At the DD-PBE0 on HSE06 geometries level, the N–S complex (N_As–S_As) in GaAs (charge 0, spin 1/2, about Cs symmetry, nucleus: Ga with 1 S at 2.42 Å and 3 As at 2.44 to 2.45 Å, 4.46 Å from the atom with the most spin) (remark: this charge is never the stable one; probably depends on the cell's size; rough, as it's sensitive to the k-mesh; the isotropic part lacks core polarization) shows an isotropic ⁶⁹Ga hyperfine coupling a of 176 MHz and an axial ⁶⁹Ga hyperfine coupling b (A∥ = a + 2b) of 4.91 MHz.

According to PBEsol on HSE06 geometries, an Au-for-Ga substitution (Au_Ga) in GaN (charge -1, spin 1/2, about C3v symmetry, nucleus: Ga with 4 N at 1.95 to 1.96 Å, 5.15 Å from the atom with the most spin) (remark: the isotropic part lacks core polarization) has an isotropic ⁶⁹Ga hyperfine coupling a of 28.1 MHz and an axial ⁶⁹Ga hyperfine coupling b (A∥ = a + 2b) of 1.83 MHz.

At the r2SCAN on HSE06 geometries level, a Sb-for-Ga substitution (Sb_Ga) in GaP (charge -1, spin 1/2, about C3v symmetry, nucleus: Ga with 4 P at 2.36 Å, 8.34 Å from the atom with the most spin, mean of 3 alike) (remark: the isotropic part lacks core polarization; in a test radical the isotropic part was over 25% off the all-electron value) shows an isotropic ⁶⁹Ga hyperfine coupling a of 42.2 MHz and an axial ⁶⁹Ga hyperfine coupling b (A∥ = a + 2b) of 1.40 MHz.

According to r2SCAN on HSE06 geometries, a Re-for-Ga substitution (Re_Ga) in β-Ga2O3 (space group C2/m) (charge +3, spin 1/2, on the Ga site with 6 O at a mean 2.00 Å, about Cs symmetry, nucleus: Ga with 4 O at 1.81 to 1.92 Å, 3.42 Å from the atom with the most spin, mean of 2 alike) (remark: the isotropic part lacks core polarization; in a test radical the isotropic part was over 25% off the all-electron value) has an isotropic ⁶⁹Ga hyperfine coupling a of 65.4 MHz and an axial ⁶⁹Ga hyperfine coupling b (A∥ = a + 2b) of 4.46 MHz.

According to PBEsol on HSE06 geometries, the Ga–Ga complex (Ga_In–Ga_In) in c-In2O3 (charge +1, spin 1/2, on the In site with 6 O at a mean 2.18 Å and the In site with 6 O at a mean 2.19 Å, about C1 symmetry, nucleus: Ga with 5 O at 1.90 to 2.06 Å, part of the defect, 2.75 Å from the atom with the most spin) (remark: the isotropic part lacks core polarization) has an isotropic ⁶⁹Ga hyperfine coupling a of -20.0 MHz and an axial ⁶⁹Ga hyperfine coupling b (A∥ = a + 2b) of -0.29 MHz.

At the HSE06 level, the Al–Ga complex (Al_Zr–Ga_Zr) in monoclinic ZrO2 (space group P2_1/c) (charge -1, spin 1/2, about C1 symmetry, nucleus: Ga with 4 O at 1.91 to 1.93 Å, part of the defect, 2.69 Å from the atom with the most spin) (remark: this charge is never the stable one; the isotropic part lacks core polarization) shows an isotropic ⁶⁹Ga hyperfine coupling a of -32.8 MHz and an axial ⁶⁹Ga hyperfine coupling b (A∥ = a + 2b) of -0.52 MHz.

According to HSE06, the Ga–vacancy complex (Ga_Hf–V_O) in ordered Hf0.5Zr0.5O2 (space group Pc) (polar orthorhombic phase, Hf and Zr in alternate (001) planes, charge 0, spin 1/2, on the O site with 2 Hf and 1 Zr at a mean 2.11 Å, about C1 symmetry, nucleus: Ga with 5 O at 1.99 to 2.27 Å, part of the defect and with the most spin) (remark: this charge is never the stable one; the isotropic part lacks core polarization) has an isotropic ⁶⁹Ga hyperfine coupling a of 3329 MHz and an axial ⁶⁹Ga hyperfine coupling b (A∥ = a + 2b) of 48.1 MHz.

At the r2SCAN on HSE06 geometries level, the Ga–vacancy complex (Ga_Al–V_Al) in corundum (Al2O3) (charge -1, spin 1, about C1 symmetry, nucleus: Ga with 6 O at 1.81 to 2.19 Å, part of the defect, 6.56 Å from the atom with the most spin) (remark: the isotropic part lacks core polarization; in a test radical the isotropic part was over 25% off the all-electron value) shows an isotropic ⁶⁹Ga hyperfine coupling a of -3.14 MHz and an axial ⁶⁹Ga hyperfine coupling b (A∥ = a + 2b) of 0.27 MHz.